M-phase (P21/c) Hf₀.₅Zr₀.₅O₂ (001) film with 6 layers of metal ions and vacuum on both sides, Hf and Zr in alternate planes, 2×1 cell, bare, doped with 1 La for Hf and 1 F for O per 53 Å² cell, dopants in the outermost cation layer at the face with the lower vacuum level before doping | PBEsol on r2SCAN+rVV10 geometries (remark: the same calculation in r2SCAN+rVV10 missed its lab check) | segregation energy from the film's middle (negative if favorable) -2.171 eV per La
rearranged form of amorphous Si3N4 with F and NH, one impact of a neutral 50 eV Ar atom, incident at 55° from the normal, on a line that passes 0.90 Å from H 0.7 Å above the top and 0.89 Å from N at the top, slab at 0 K, depths below the host's highest atom, negative above it | r2SCAN molecular dynamics (remark: one trajectory, not a mean; a learned potential made the glass) | kinetic energy of the slab (at 213.7 fs) 11.22 eV | kinetic energy of the slab (at 294.7 fs) 7.88 eV
diffusion of the interstitial N along the (103)[010] symmetric tilt grain boundary in C11b WSi2 | r2SCAN (remark: not checked against measurements) | segregation energy from the same defect in bulk WSi2 (negative if bound) -1.43 eV
Sr- and Nb-codoped o-ZrO₂ (Pca2₁), Sr at 3.12% and Nb at 6.25% of the cation sublattice, unstressed, one Zr₂₉Nb₂SrO₆₄ SQS, uniform polarization inversion, SA-type oxygen displacement across the cation planes, Pbcm structure on the path | r2SCAN+rVV10 (remark: this method missed its lab check; real films switch at far lower fields) | intrinsic coercive field from the path's steepest slope (forward) 13.8 MV/cm | intrinsic coercive field from the path's steepest slope (backward) 14.3 MV/cm
zinc-blende SiGe, complex of a Sn substitutional on Ge and a Si vacancy, ordered alloy, ground-state structure in each charge state | HSE06 (remark: not checked against measurements) | relaxation volume (charge -2, Fermi level at the valence band top) -12.7 Å³ | relaxation volume (charge -2, Fermi level at the conduction band bottom) -7.1 Å³ | slope of the formation energy with tensile biaxial strain in the (001) plane (charge -2, Fermi level at the valence band top) 87 meV/% | slope of the formation energy with tensile strain under uniaxial stress along [110] (charge -2, Fermi level at the valence band top, minimum over orientations) -37 meV/% | slope of the formation energy with tensile strain under uniaxial stress along [110] (charge -2, Fermi level at the valence band top, maximum over orientations) 121 meV/%
amorphous indium gallium oxide with an atomic In:Ga ratio of 2:1, nearest metal to an H on metal at an O vacancy holding one H (charge +1) | r2SCAN (remark: such values missed their lab check; a learned potential made the glass; some sites aren't minima in HSE06; some sites include a lasting rearrangement of the glass) | size of the quadrupole coupling C_Q of ⁷¹Ga (mean over 14 sites where that is Ga) 15.7 MHz | size of the quadrupole coupling C_Q of ⁷¹Ga (lowest of 14 sites where that is Ga) 7.0 MHz | size of the quadrupole coupling C_Q of ⁷¹Ga (highest of 14 sites where that is Ga) 24.6 MHz | scatter (1σ) of the size of the quadrupole coupling C_Q of ⁷¹Ga (over 14 sites where that is Ga) 6.3 MHz | size of the quadrupole coupling C_Q of ⁷¹Ga (mean over the 7 sites where it's bonded to 3 O and 1 H) 19.7 MHz | size of the quadrupole coupling C_Q of ⁷¹Ga (mean over the 6 sites where it's bonded to 4 O and 1 H) 12.4 MHz
amorphous indium zinc oxide with an atomic In:Zn ratio of 1:2, O atom (neighbours Zn at 2.02 Å (which has 4 O), In at 2.12 Å (5 O), Zn at 2.16 Å (5 O), In at 2.19 Å (4 O); 2.85 Å from the defect) at an O vacancy (charge 0; the missing O was bonded to 2 In and 1 Zn; nearest metals Zn at 1.6 Å, In at 1.7 Å, In at 1.8 Å, In at 3.3 Å and Zn at 3.6 Å) | r2SCAN (remark: such values missed their lab check; a learned potential made the glass) | quadrupole coupling C_Q of ¹⁷O 3.14 MHz | field-gradient asymmetry η 0.11
amorphous Ga-Zn oxide (Ga:Zn = 2:1), O atom (neighbours Ga at 1.83 Å (which has 4 O), Ga at 1.90 Å (3 O), Zn at 2.09 Å (4 O); 2.79 Å from the defect) at interstitial H (charge -1; as H on metal; nearest metals Ga at 1.6 Å, Ga at 2.7 Å, Zn at 3.0 Å, Zn at 3.0 Å and Ga at 3.1 Å) | r2SCAN ΔSCF (remark: not checked against measurements; a learned potential made the glass; usually not the lowest form at this charge; without the cell's charged background, about 0.2 eV higher per unit of positive charge) | core-level O 1s binding-energy shift (relative to its element's mean in the defect-free film) 0.00 eV
amorphous indium zinc oxide with an atomic In:Zn ratio of 1:3, O atom (bonded to 3 In; 2.84 Å from the defect) at an O vacancy (charge 0; the missing O was bonded to 1 In and 3 Zn; nearest metals In at 1.7 Å, Zn at 1.8 Å, Zn at 2.1 Å, Zn at 2.5 Å and In at 3.3 Å) | HSE06 on r2SCAN geometries (remark: such values missed their lab check; a learned potential made the glass; it may ionize in a larger cell) | quadrupole coupling C_Q of ¹⁷O 4.53 MHz
wurtzite GaN [P63mc], In on Ga's site next to Mn on Ga's site, charge 0, spin 2, about Cs symmetry, nucleus: Ga with 4 N at 1.94 Å, 3.26 Å from the atom with the most spin, mean of 2 alike | HSE06 (remark: the isotropic part lacks core polarization) | principal ⁶⁹Ga hyperfine value (smallest in size) 9.16 MHz | principal ⁶⁹Ga hyperfine value (middle in size) 9.96 MHz | principal ⁶⁹Ga hyperfine value (largest in size) 11.7 MHz
HfF₄(-111) slab, reaction Hf* + F* + Sn(acac)2(g) → Hf(acac)* + SnF(acac)(g) at a top Hf atom (originally bonded to 6 F), 1.78 nm^2 surface supercell | ωB97M-V//r2SCAN+rVV10 (remark: not checked against measurements) | reaction energy of the ligand's uptake -1.10 eV
Ge(110) surface with each topmost Ge atom bonded to one H atom, etch step (*Ge)(*GeH)2Ge(OH) + H2O(g) + NH3(g) → (*GeH)2Ge(OH)2 + *GeH + NH3(g) (H2O breaking the Ge-Ge back bond, with NH3 as the proton's relay), supercell cross-section 1.36 nm² | r2SCAN+rVV10 (remark: its k-points omit Γ, so the gap may be too wide) | highest occupied level of the slab (before the step, relative to vacuum) -5.12 eV | lowest unoccupied level of the slab (before the step, relative to vacuum) -3.00 eV | highest occupied level of the slab (after the step, with any gaseous product gone, relative to vacuum) -5.07 eV | lowest unoccupied level of the slab (after the step, with any gaseous product gone, relative to vacuum) -2.93 eV
the reaction Al(C2H5)3(g) + 12 Ti(CH3)Cl3(g) → Ti3Al(s) + 9 TiCl4(g) + 9 C2H2(g) + 33/2 H2(g) | rev-vdW-DF2 (remark: this method missed its lab check, putting depositions too far uphill) | electronic reaction energy 26.97 eV | reaction free energy with each gas at 1 bar (200 °C) 11.97 eV | reaction free energy with each gas at 1 bar (300 °C) 9.52 eV | reaction free energy with each gas at 1 bar (400 °C) 7.04 eV
an O vacancy holding one H in amorphous In-Ta oxide (In:Ta = 5:1), charge +1, with H bonded to In at 1.87 Å, Ta at 1.94 Å, and 2.31 Å from the nearest O | r2SCAN (remark: a learned potential made the glass; this method's wavenumbers just missed their lab check) | highest harmonic wavenumber of H 1699 cm-1 | Bader charge of H -0.51 e
amorphous indium zinc oxide with an atomic In:Zn ratio of 1:5, Zn atom (bonded to 4 O at 1.94 to 2.01 Å), no defects, quench #4 | HSE06 on r2SCAN geometries (remark: such values missed their lab check; a learned potential made the glass) | quadrupole coupling C_Q of ⁶⁷Zn 22.1 MHz
SiH2I adsorbed on Si-terminated Mo3Si(110) precovered with 17.0 O per nm², 1.35 nm² cell | rev-vdW-DF2 (remark: the surface itself rearranges; the layer rearranges into a lower form than its reference; the layer has a lower arrangement that the search missed; the search may have missed a lower arrangement of the layer; may include a further rebuilding of the surface) | net Bader charge on the adsorbate 0.24 e | work function change on adsorption -0.23 eV | highest harmonic wavenumber of the adsorbate 2172 cm-1
cadmium telluride, complex of a Cd vacancy and a H interstitial, charge -1, C3v symmetry, local vibrational mode: the highest of 2, mainly a stretch of Te-H | PBEsol at r2SCAN's lattice | harmonic wavenumber (64-site cell, one k-point) 1947 cm-1
amorphous gallium zinc oxide with an atomic Ga:Zn ratio of 5:1, O atom (bonded to 2 Ga and 1 Zn; 3.53 Å from the defect) at interstitial H (charge +1; as a hydroxyl; nearest metals Ga at 2.5 Å, Ga at 2.5 Å, Ga at 2.8 Å, Zn at 3.1 Å and Zn at 3.3 Å) | HSE06 on r2SCAN geometries (remark: such values missed their lab check; a learned potential made the glass) | quadrupole coupling C_Q of ¹⁷O 5.37 MHz
cubic hafnium nitride [No. 225], suspended (100)-oriented film, 2.25 nm in thickness,, 10 atomic layers thick, [011] transport direction, T = 300 K | PBEsol on rescaled r2SCAN geometries (remark: not checked against measurements) | ballistic conductance per width (Fermi level shifted by -0.2 eV) 29.1 G₀/nm | ballistic conductance per width (Fermi level shifted by -0.1 eV) 29.4 G₀/nm | ballistic conductance per width (Fermi level shifted by +0.1 eV) 31.6 G₀/nm | ballistic conductance per width (Fermi level shifted by +0.2 eV) 30.9 G₀/nm
GaP(110) clean surface, reaction Mg (adatom) + Ga (top layer) → Mg (top layer) + Ga (adatom) (incorporation of an adatom), periodic surface cell, 1.25 nm² | r2SCAN+rVV10 (remark: not checked against measurements) | incorporation energy (negative if favourable) -0.37 eV
clean AlSb(110), neutral Si atom on Al's site, 1.61 nm² cell | RPBE//r2SCAN+rVV10 (remark: r2SCAN+rVV10 missed its lab check) | segregation energy from the sixth atomic layer to the top atomic layer (negative if favourable) -0.57 eV | segregation energy from the sixth atomic layer to the third atomic layer (negative if favourable) -0.33 eV | segregation energy from the sixth atomic layer to the fourth atomic layer (negative if favourable) -0.18 eV
complex of one oxygen vacancy and 2 hydrogen atoms near the interface of amorphous SiO₂ with the β-Ga₂O₃(-201) substrate, 1.0 Å on the β-Ga₂O₃ side of interface 1 | r2SCAN (remark: one site in one model; includes a wider rearrangement of the stack; its depth differs with its charge; the same calculation in HSE06 missed its lab check) | transition level above valence band of β-Ga2O3 (+2/0) 2.50 eV
suspended 6-cation-layer-thick TiO₂ membrane cut parallel to the (101) plane of anatase (I41/amd), 2×1 supercell, non-passivated, 2 In_Ti and 1 V_O in each 39 Å² cell, dopants placed in the outermost cation layer | PBEsol on r2SCAN+rVV10 geometries (remark: the same calculation in r2SCAN+rVV10 missed its lab check) | segregation energy from the film's middle (negative if favorable) -0.218 eV per In
gas-phase reaction IrClF₅ + HCl → IrCl₂F₄ + HF | CCSD(T)//ωB97X-D3(BJ) (remark: the same calculation in ωB97M-V missed its lab check on activation energies; one step's saddle wasn't found in DFT; strong spin-orbit coupling is left out; its basis overbinds saddles with such heavy atoms, so the barrier is probably too low) | transition-state enthalpy at 298 K (relative to the separated reactants, quartet path, step 2 of 2) 63.4 kJ/mol
hydroxylated α-cristobalite SiO₂(101) (single silanols, 4.9 OH/nm²), band of the O-H stretch of weakly hydrogen-bonded OH bonded to Si (the lower in wavenumber of 2 such; one mode per cell) at the reacting site before the step O-H* + Si(nPr)Cl3 → O-Si(nPr)Cl2* + HCl, supercell cross-section 1.6 nm² | rev-vdW-DF2 (remark: such values missed their lab check in r2SCAN+rVV10) | harmonic wavenumber 3540 cm-1
alpha-alumina, complex of a C substitutional on Al and a Ca substitutional on Al, q = 0 | r2SCAN (remark: such values missed their lab check) | initial-state O 1s binding-energy shift from the perfect crystal (one atom 0.9 Å from the defect's centre) 1.93 eV | initial-state O 1s binding-energy shift from the perfect crystal (one atom 1.9 Å from the defect's centre) 2.44 eV | initial-state O 1s binding-energy shift from the perfect crystal (one atom 2.2 Å from the defect's centre) -0.40 eV | initial-state O 1s binding-energy shift from the perfect crystal (one atom 2.4 Å from the defect's centre) -0.51 eV | initial-state O 1s binding-energy shift from the perfect crystal (one atom 2.7 Å from the defect's centre, the lower in value of 2 sorts there) -1.07 eV | initial-state O 1s binding-energy shift from the perfect crystal (one atom 2.7 Å from the defect's centre, the higher in value of 2 sorts there) 2.71 eV
zircon-type hafnium silicate, complex of a N substitutional on O and a Si antisite on the Hf site, charge -1, atom: Si with 1 N at 1.71 Å, 4 O at 1.74 to 2.06 Å and 1 Si at 2.61 Å, part of the defect | PBEsol ΔSCF on r2SCAN geometries (remark: such values missed their lab check; the frozen core may make Si's shifts 10 to 20% too large) | core-level Si 2p binding-energy shift (relative to the perfect crystal) 1.07 eV
H-covered Si(100)-p(2×1) with all dimers doubly occupied (one H per dimer Si), O atom (in C6H14O3V; bonded to C and V; one of 2 alike) of the adsorbed product of the step Si-H* + VO(OiPr)3 → Si-VO(OiPr)2* + iPrOH, coverage 0.85 × 10¹⁴ cm⁻² | r2SCAN on r2SCAN+rVV10 geometries (remark: the product may have lower forms) | Bader charge of O (ground state) -1.08 e
m-zirconia, N interstitial, spin state with total moment 0 μB for defect charge +3 and 1 μB for defect charge +2 | r2SCAN + one-dimensional multiphonon theory with HSE06 coupling (remark: the host also self-traps holes; the repulsion is overstated; such values missed their lab check badly, and real capture can be far faster) | direct multiphonon capture cross-section at 300 K (hole capture at charge +2) 4.7e-21 cm²
P-4m2 GaAlAs₂ doped with 1.4×10²¹ cm⁻³ O (6.25% of the As sites), ordered alloy, periodic array of neutral dopants, at the undoped r2SCAN lattice, site symmetry mm2, no spin-orbit coupling | LAK on r2SCAN geometries (remark: not checked against measurements; another form is close in energy, and other methods may prefer it; the conduction band edge is ill-defined) | shift on doping of the fourth-lowest level into which the conduction band edge splits (majority spin) 0.537 eV | spectral weight of the fourth-lowest level into which the conduction band edge splits (majority spin) 25 %
cubic GaAl₃P₄ [No. 215], Cr substitutional on Al, alloy with ordered site occupancies | r2SCAN | unpaired electrons (charge +1) 2 | unpaired electrons (charge 0) 3 | unpaired electrons (charge -1) 4 | unpaired electrons (charge -2) 5 | local moment on the Cr atom (charge +1, in its PAW sphere) 2.27 μB | local moment on the Cr atom (charge 0, in its PAW sphere) 2.75 μB
TiCl₄* on Si-terminated C54-TiSi₂(111) precovered by H* at 17.6 nm⁻², cell cross-section 1.36 nm^2 | rev-vdW-DF2 (remark: the surface itself rearranges; the layer has a lower arrangement that the search missed; the search may have missed a lower arrangement of the layer; may include a further rebuilding of the surface) | net Bader charge on the adsorbate -0.11 e | work function change on adsorption 0.43 eV | highest harmonic wavenumber of the adsorbate 462 cm-1